{"formula": "L12 CrNi₃", "case": "under uniaxial strain of +2% in the [001] direction", "xc": "MEAM (force field)", "lowest zone-centre optic mode frequency (negative when imaginary) [cm-1]": 184.0}